First-principles data

6H-silicon carbide (No. 186) was studied in r2SCAN+D3(BJ) (remark: doubtful: it includes the strain energy of another functional's geometry), where its structural energy difference relative to the P3m1 form equals -0.06 meV/atom.